Computed values

| compound | symmetry | system | functional | remark | result |
|---|---|---|---|---|---|
| LiSrLaNb3O9 | P3m1 | - | SevenNet-0 (machine-learned potential) | without LO-TO splitting | highest phonon wavenumber at q = 0 (without LO–TO splitting) 693 1/cm |
| Sb2SSeI2 | - | 2D form, under an in-plane biaxial strain of -3% | HSE06@PBE | doubtful: the step to a band edge, which was taken from another method's bands, may not hold here | E_vac − E_VBM 6.4 eV |
| CaAl2ZrO6 | P4/mmm | - | PW91 | - | hole eff. mass (directional harmonic avg.) 0.778 m_e |
| TaCrN2 | P-6m2 | pressurized to 6 GPa | r2SCAN | - | volume per atom 9 Å3/atom |